When LiBaNpTe3 (space group Cmcm) is calculated with r2SCAN+rVV10, the nearest-neighbour bond length d(Li–Te) is 2.75 angstrom, the nearest-neighbour bond length d(Np–Te) is 3.13 angstrom and the nearest-neighbour bond length d(Ba–Te) is 3.47 angstrom.
When Mg5(CO3)4(OH)2·4H2O (space group P21/c) is calculated with r2SCAN+rVV10, the nearest-neighbour bond length d(H–O) is 0.96 angstrom, the nearest-neighbour bond length d(C–O) is 1.27 angstrom and the nearest-neighbour bond length d(Mg–O) is 2.02 angstrom.
We ran r²SCAN on Mg₈Ag₂Ga intermetallic (space group No. 71) and found that its nearest-neighbour bond length d(Mg–Ag) is 2.83 angstrom, its nearest-neighbour bond length d(Mg–Ga) is 2.83 angstrom and its dNN(Mg–Mg) is 2.95 angstrom.
When actinium copper iridium oxide (Ac₂CuIrO₈) (space group No. 2) is calculated with r²SCAN, the nearest-neighbour bond length d(Cu–O) is 1.80 angstrom, the nearest-neighbour bond length d(Ir–O) is 1.89 angstrom and the nearest-neighbour bond length d(Ac–O) is 2.45 angstrom.
We ran r2SCAN+rVV10 on C14H14N8NiO2 (space group P21/c) and found that its nearest-neighbour bond length d(C–H) is 1.08 angstrom, its dNN(N–N) is 1.17 angstrom, its nearest-neighbour bond length d(C–O) is 1.22 angstrom, its nearest-neighbour bond length d(C–N) is 1.34 angstrom, its dNN(C–C) is 1.38 angstrom and its nearest-neighbour bond length d(Ni–N) is 2.05 angstrom.
We ran r2SCAN+rVV10 on cesium thallium indium bromide (CsTl₂In₃Br₆) (space group No. 12) and found that its nearest-neighbour bond length d(In–Br) is 3.04 angstrom, its nearest-neighbour bond length d(Tl–Br) is 3.27 angstrom and its nearest-neighbour bond length d(Cs–Br) is 3.56 angstrom.
We ran r²SCAN on Li₂CrO₄·2H₂O (space group No. 19) and found that its nearest-neighbour bond length d(O–H) is 0.97 angstrom, its nearest-neighbour bond length d(Cr–O) is 1.61 angstrom and its nearest-neighbour bond length d(Li–O) is 1.92 angstrom.
When K₂NaBO₃ (space group No. 5) is calculated with r²SCAN, the nearest-neighbour bond length d(B–O) is 1.39 angstrom, the nearest-neighbour bond length d(Na–O) is 2.29 angstrom and the nearest-neighbour bond length d(K–O) is 2.53 angstrom.
When rubidium neptunium vanadium oxide (RbNpV₂O₈) (space group No. 12) is calculated with r²SCAN, the nearest-neighbour bond length d(V–O) is 1.61 angstrom, the nearest-neighbour bond length d(Np–O) is 2.07 angstrom and the nearest-neighbour bond length d(Rb–O) is 2.99 angstrom.
We ran r²SCAN on ordered Cd₀.₅Zn₀.₅O (space group No. 33) and found that its nearest-neighbour bond length d(Zn–O) is 1.96 angstrom and its nearest-neighbour bond length d(Cd–O) is 2.19 angstrom.
When sodium cerium scandium chloride (NaCeScCl₆) (space group No. 15) is calculated with r2SCAN+U, the nearest-neighbour bond length d(Sc–Cl) is 2.54 angstrom, the nearest-neighbour bond length d(Ce–Cl) is 2.78 angstrom and the nearest-neighbour bond length d(Na–Cl) is 2.83 angstrom.
We ran r²SCAN on Ce₂Tc₂Ge₂C (space group No. 12) and found that its nearest-neighbour bond length d(Tc–C) is 1.92 angstrom, its nearest-neighbour bond length d(Tc–Ge) is 2.50 angstrom and its nearest-neighbour bond length d(Ce–C) is 2.73 angstrom.
When actinium manganese nitride (Ac₂MnN₄) (space group No. 11) is calculated with r²SCAN, the nearest-neighbour bond length d(Mn–N) is 1.70 angstrom and the nearest-neighbour bond length d(Ac–N) is 2.62 angstrom.
We ran r²SCAN on La₄Ag₃In intermetallic (space group No. 166) and found that its nearest-neighbour bond length d(La–Ag) is 3.22 angstrom and its nearest-neighbour bond length d(La–In) is 3.38 angstrom.
When tantalum aluminum boride (Ta₄AlB) (space group No. 124) is calculated with r²SCAN, the nearest-neighbour bond length d(Ta–B) is 2.44 angstrom and the dNN(Al–Al) is 2.51 angstrom.
We ran r2SCAN+rVV10 on silver copper iodide (Ag₃CuI₄) (space group No. 121) and found that its nearest-neighbour bond length d(Cu–I) is 2.59 angstrom and its nearest-neighbour bond length d(Ag–I) is 2.82 angstrom.
When C₁₀H₁₂I₈N₂Te (space group No. 15) is calculated with r2SCAN+rVV10, the nearest-neighbour bond length d(H–N) is 1.02 angstrom, the nearest-neighbour bond length d(C–H) is 1.08 angstrom, the nearest-neighbour bond length d(H–I) is 2.84 angstrom, the dNN(I–I) is 2.84 angstrom and the nearest-neighbour bond length d(Te–I) is 2.87 angstrom.
When cobalt manganese oxide (CoMnO₄) (space group No. 2) is calculated with r2SCAN+U, the nearest-neighbour bond length d(Co–O) is 1.82 angstrom and the nearest-neighbour bond length d(Mn–O) is 1.87 angstrom.
We ran r²SCAN on lithium lead iridium oxide (LiPb₂IrO₆) (space group No. 146) and found that its nearest-neighbour bond length d(Ir–O) is 1.94 angstrom, its nearest-neighbour bond length d(Li–O) is 2.05 angstrom and its nearest-neighbour bond length d(Pb–O) is 2.31 angstrom.
When Ag₄ZnIn₂ intermetallic (space group No. 12) is calculated with r²SCAN, the nearest-neighbour bond length d(Ag–Zn) is 2.65 angstrom, the dNN(Ag–Ag) is 2.80 angstrom and the nearest-neighbour bond length d(Ag–In) is 2.92 angstrom.
We ran r²SCAN on rubidium hexafluoroplumbate (Rb₂PbF₆) (space group No. 164) and found that its nearest-neighbour bond length d(Pb–F) is 2.08 angstrom and its nearest-neighbour bond length d(Rb–F) is 2.90 angstrom.
When Cu6TiTaS8 (space group P-4m2) is calculated with r²SCAN, the nearest-neighbour bond length d(Ti–S) is 2.26 angstrom, the nearest-neighbour bond length d(Ta–S) is 2.30 angstrom and the nearest-neighbour bond length d(Cu–S) is 2.33 angstrom.
We ran r2SCAN+U on CrV2O6 (space group P42/mnm) and found that its nearest-neighbour bond length d(V–O) is 1.85 angstrom and its nearest-neighbour bond length d(Cr–O) is 1.96 angstrom.
We ran r²SCAN on Sr3Ag4In2 (space group C2/m) and found that its nearest-neighbour bond length d(Ag–In) is 2.82 angstrom and its nearest-neighbour bond length d(Sr–Ag) is 3.25 angstrom.
We ran r²SCAN on ordered Zr₀.₅Ti₀.₅Fe (space group No. 225) and found that its nearest-neighbour bond length d(Ti–Fe) is 2.70 angstrom and its nearest-neighbour bond length d(Zr–Fe) is 2.70 angstrom.
We ran r²SCAN on Ag₃OsBr₂F₆ (space group No. 12) and found that its nearest-neighbour bond length d(Os–F) is 1.89 angstrom and its nearest-neighbour bond length d(Ag–Br) is 2.58 angstrom.
We ran r²SCAN on ordered AuIn₀.₅Al₁.₅ (space group No. 115) and found that its nearest-neighbour bond length d(Au–Al) is 2.59 angstrom and its nearest-neighbour bond length d(Au–In) is 2.74 angstrom.
We ran r²SCAN on CsTi₂OSe₂ (space group No. 123) and found that its nearest-neighbour bond length d(Ti–O) is 2.05 angstrom, its nearest-neighbour bond length d(Ti–Se) is 2.69 angstrom and its nearest-neighbour bond length d(Cs–Se) is 3.68 angstrom.
We ran r²SCAN on Heusler DyPd₂Sn and found that its nearest-neighbour bond length d(Dy–Pd) is 2.92 angstrom and its nearest-neighbour bond length d(Pd–Sn) is 2.92 angstrom.
When Zr₉W₄Ni intermetallic (space group No. 194) is calculated with r²SCAN, the nearest-neighbour bond length d(Zr–Ni) is 2.61 angstrom, the dNN(W–W) is 2.70 angstrom and the nearest-neighbour bond length d(Zr–W) is 2.95 angstrom.
We ran r2SCAN+rVV10 on Sr₆P₃O₂ (space group No. 139) and found that its nearest-neighbour bond length d(Sr–O) is 2.38 angstrom and its nearest-neighbour bond length d(Sr–P) is 3.09 angstrom.
When potassium plutonium oxide (K₅PuO₆) (space group No. 12) is calculated with r²SCAN, the nearest-neighbour bond length d(Pu–O) is 2.00 angstrom and the nearest-neighbour bond length d(K–O) is 2.63 angstrom.